Computed values

r2SCAN+rVV10 predicts that the etch step *Ga + *OH + HCl(g) → *Ga-Cl + H2O(g) (HCl turning OH into H2O) on (0001) surface of GaN with three quarters of the topmost gallium atoms capped by OH and the remainder by H₂O (in-plane supercell area: 1.05 nm2) (remark: other bonds change too; the polar slab has an unscreened field; the saddle covers only a later part of the step; the saddle may be that of another motion; the surface is metastable, as it has a lower form) has a Ga-Cl separation at the saddle point (bond formed in the reaction) of 3.51 Å, an O-H separation at the saddle point (bond formed in the reaction) of 1.01 Å, an interatomic Cl-H distance in the activated complex (bond cleaved by the reaction) of 1.94 Å, an interatomic O-Ga distance in the activated complex (bond cleaved by the reaction) of 1.92 Å and a lower bound on the imaginary-mode wavenumber of the transition state of 56 cm⁻¹.